With LDA (SIESTA, on a learned potential's structure, single-ζ), we obtain for a Σ3(111) grain boundary in Mo a grain boundary specific resistivity of 0.702 fΩ m². With r2SCAN (CP2K, on a learned potential's structure, mesh ang: 28, transmission mesh ang: 130), we obtain for a Σ13(510) grain boundary in Cu, second form a grain boundary specific resistivity of 0.147 fΩ m².